Computed values

## PtTl2 (space group I4/mcm), r2SCAN structure
r²SCAN+SOC + Boltzmann transport with a constant relaxation time results
remark: the same calculation in r2SCAN missed its lab check on Hall coefficients for a constant mean free path; a component's sign depends on the scattering that is assumed
normal Hall coefficient at 295 K (low field along a, negative for n-type conduction): 2.92 ×10⁻¹⁰ m³/C
ordinary weak-field Hall coefficient at 295 K with the field along the c axis (negative for electron-like carriers): -1.31 ×10⁻¹⁰ m³/C
directionally averaged low-field Hall coefficient R_0 at T = 295 K: 1.51 ×10⁻¹⁰ m³/C

## Nb7P4 (space group C2/m), r2SCAN structure, axes b < c < a
PBEsol + Boltzmann transport with a constant mean free path results
remark: the same calculation in r2SCAN missed its lab check
directionally averaged low-field Hall coefficient R_0 at T = 295 K: -2.95 ×10⁻¹⁰ m³/C

## PbNbS2 (space group P63/mmc), r2SCAN structure
r²SCAN + Boltzmann transport with a constant relaxation time results
remark: this method missed its lab check on Hall coefficients for a constant mean free path; so anisotropic that a polycrystal's value can lie far from the mean
normal Hall coefficient at 295 K (low field along a, negative for n-type conduction): 2.71 ×10⁻¹⁰ m³/C
ordinary weak-field Hall coefficient at 295 K with the field along the c axis (negative for electron-like carriers): 1.46 ×10⁻¹⁰ m³/C
directionally averaged low-field Hall coefficient R_0 at T = 295 K: 2.30 ×10⁻¹⁰ m³/C

## PtBi2 (space group Pbca), r2SCAN structure, axes a < b < c
r²SCAN+SOC + Boltzmann transport with a constant mean free path results
remark: the same calculation in r2SCAN missed its lab check; without dispersion, so weakly bound layers or chains may lie too far apart
normal Hall coefficient at 295 K (low field along a, negative for n-type conduction): -12.9 ×10⁻¹⁰ m³/C
295 K ordinary Hall coeff. (low field, B along b, − for electrons, + for holes): -54.7 ×10⁻¹⁰ m³/C
ordinary weak-field Hall coefficient at 295 K with the field along the c axis (negative for electron-like carriers): -27.1 ×10⁻¹⁰ m³/C
directionally averaged low-field Hall coefficient R_0 at T = 295 K: -31.6 ×10⁻¹⁰ m³/C

## LiAuSn (space group P63/mmc), r2SCAN structure
r²SCAN + Boltzmann transport with a constant relaxation time results
remark: this method missed its lab check on Hall coefficients for a constant mean free path
normal Hall coefficient at 295 K (low field along a, negative for n-type conduction): 1.57 ×10⁻¹⁰ m³/C
ordinary weak-field Hall coefficient at 295 K with the field along the c axis (negative for electron-like carriers): 4.71 ×10⁻¹⁰ m³/C
directionally averaged low-field Hall coefficient R_0 at T = 295 K: 2.62 ×10⁻¹⁰ m³/C

## RhSn4 (space group I41/acd), r2SCAN structure
PBEsol + Boltzmann transport with a constant relaxation time results
remark: the same calculation in r2SCAN missed its lab check on Hall coefficients for a constant mean free path; a component's sign depends on the scattering that is assumed
normal Hall coefficient at 295 K (low field along a, negative for n-type conduction): 4.75 ×10⁻¹⁰ m³/C
ordinary weak-field Hall coefficient at 295 K with the field along the c axis (negative for electron-like carriers): -1.70 ×10⁻¹⁰ m³/C
directionally averaged low-field Hall coefficient R_0 at T = 295 K: 2.60 ×10⁻¹⁰ m³/C

## B2 RuGa (space group Pm-3m), r2SCAN structure
r²SCAN+SOC + Boltzmann transport with a constant mean free path results
remark: the same calculation in r2SCAN missed its lab check
ordinary Hall coefficient for ω_cτ ≪ 1 at 295 K (R_H < 0 for electrons): 1.44 ×10⁻¹⁰ m³/C

## K2Hg7 (space group P-3m1), r2SCAN structure
r²SCAN+SOC + Boltzmann transport with a constant relaxation time results
remark: the same calculation in r2SCAN missed its lab check on Hall coefficients for a constant mean free path
normal Hall coefficient at 295 K (low field along a, negative for n-type conduction): -1.05 ×10⁻¹⁰ m³/C
ordinary weak-field Hall coefficient at 295 K with the field along the c axis (negative for electron-like carriers): 4.01 ×10⁻¹⁰ m³/C
directionally averaged low-field Hall coefficient R_0 at T = 295 K: 0.637 ×10⁻¹⁰ m³/C